Simulation summary

As measured, bulk SnSe2 (CdI2 type, P-3m1) has a smallest direct gap of 1.62 eV (single crystal, 300 K, forbidden direct transitions, optical absorption edge). Calculations on a sheet of 1T-SnSe2 [P-3m1] (3 layers) with HSEsol yield a calculated minimum vertical band gap of 1.515 eV.
In experiments on bulk SnO2 (rutile, P42/mnm), the band gap is 3.6 eV (direct, low temperature). With HSE06@PBE, we obtain for the (100) face of SnO2 [I-4] (10.0 Å film) a calculated minimum vertical band gap of 3.391 eV.
Calculations on a (111) thin film of Au (about 12 Å thick, with Ag for the outermost Au) with DFT-r2SCAN yield a DOS within ~0.2 eV of EF of 0.270 states/eV per atom.
Calculations on the (100) face of B3N2P [Imm2] (8.3 Å film) with DFT-PBE yield an E_vac − E_CBM of 4.3 eV.
With DFT-PBE, we obtain for the (11-20) face of B2AsSb [R3m] (7.2 Å film) an E_vac − E_CBM of 4.6 eV.
Experimentally, ZrO2 (tetragonal, P42/nmc) has a mean surface energy of 0.9 J/m² (powder, nanostructure, surface enthalpy, nanocrystalline, area from XRD crystallite size, oxide melt solution calorimetry). With DFT (LDA), we obtain for the (100) surface of ZrO2 [P42/nmc] (16.3 Å film) (remark: doubtful: it includes the strain energy of another functional's geometry) a surface energy of 1.5 J m⁻².
With DFT-PBE, we obtain for the (10-10) face of AlIn2P3 [P-3m1] (13.0 Å film) a work function φ of 4.6 eV.
With WC, we obtain for a 2D slab of WNbTeS3 (remark: doubtful: it includes the strain energy of another functional's geometry) an alloy formation energy referenced to the corresponding NbWS4 and NbWTe4 sheets of 13.64 meV/atom.
Calculations on the (100) face of Sn2SSe [Pmn21] (4.1 Å film) with DFT-PBE yield an E_vac − E_CBM of 4.0 eV.
Calculations on the (100) face of CuAgS [Cmcm] (3.9 Å film) with DFT-PBEsol yield an E_vac − E_CBM of 3.0 eV.
Calculations on TiZrSi4 [F222] with DFT-PBEsol (remark: doubtful: it includes the strain energy of another functional's geometry) yield a heat of formation of -0.6 eV atom⁻¹.
Calculations on the (110) surface of Ta [Im-3m] (14.1 Å film) with DFT-r2SCAN yield a DOS within ~0.2 eV of EF of 1.242 states/eV per atom.
With DFT-PBE, we obtain for Ba2Sr3Ta2Nb2O15 [P3m1] (remark: doubtful: it includes the strain energy of another functional's geometry) a heat of formation of -2.9 eV atom⁻¹.
With DFT-PBE, we obtain for the (100) face of C38-type AlMnGe (3.8 Å film) a DOS within ~0.2 eV of EF of 0.785 states/eV per atom, an electron spin polarization in an energy window around EF of -41.57 % and a largest local spin magnetic moment μ_spin of 2.924 μB.
In experiments on TiO2 (anatase, I41/amd), the ionisation energy is 7.3 eV (valence band maximum relative to vacuum). Calculations on the (100) surface of TiO2(B) [C2/m] (11.7 Å film) with SCAN yield a valence band maximum below the vacuum level of 7.9 eV.
Experiment gives HfO2 (phase not stated) an electron affinity of 2.7 eV. Calculations on the (100) surface of HfO2 [P42/nmc] (5.4 Å film) with DFT-PBE yield an E_vac − E_CBM of 2.2 eV.
With DFT (LDA), we obtain for a neutral Al vacancy (site 3 of 4) in Al4N3P [Pm] (under +1.5% of biaxial strain in the (001) plane (on the ordered crystal's own axes), 32-atom cell) (remark: doubtful: the moment doesn't fit the electron count, so bands are partly filled on this k-mesh) a total spin moment ms of the cell of 0.777 μB and a largest local spin magnetic moment μ_spin of 0.119 μB.
With DFT-PBEsol, we obtain for a (11-20) thin film of Sn5Ba (about 8 Å thick) a work function φ of 3.7 eV.
Calculations on a neutral vacancy on the barium sublattice in BaCsSb4 [Pm] (36-atom cell, from the pure elements) with DFT-PBE yield a defect formation enthalpy ΔHf of 3.2 eV.
Calculations on the (100) surface of HfPtGe2 [Pmn21] (3.9 Å film) with DFT-PBEsol yield a valence band maximum below the vacuum level of 4.1 eV.
Calculations on a 2D slab of InTe [P63/mmc] (2 layers) with DFT (LDA) yield an E_vac − E_CBM of 4.4 eV.
Calculations on an arsenic dopant on a germanium site in GeSi4C [P3m1] (1 in 4) with DFT-PBEsol yield a DOS within ~0.4 eV of EF of 0.171 states/eV per atom.
With r2SCAN+rVV10, we obtain for a neutral vacancy on the oxygen sublattice (site 2 of 3) in Sn5MgO6 [Cm] (36-atom cell, from the pure elements) (remark: doubtful: it includes the strain energy of another functional's geometry) a defect formation enthalpy ΔHf of 4.8 eV.
With DFT-PBE, we obtain for N substituting for O (site 2 of 2) in GeSiO4 [C2221] (12.5% N) a total spin moment ms of the cell of 1 μB.